## initially bare TiN(100), after 11.2 exchanges per nm² of N for 2 O, one impact of a neutral 25 eV Ar atom, 0° incidence, line of flight 1.72 Å from an O atom sitting 0.4 Å above the top and 1.61 Å from another O atom sitting 0.2 Å above the top, T_slab = 0 K, depths below the topmost host atom (negative above)
r²SCAN molecular dynamics results
remark: one trajectory, not a mean
increase in potential energy at t = 193.7 fs: 7.97 eV
increase in potential energy at t = 319.1 fs: 5.70 eV